| Crystal | Symmetry | Theory | Volume [Å³ per atom] |
|---|---|---|---|
| Rb2AgCaBr6 | P4/mmm, #123 | r²SCAN+rVV10 | 33.1 |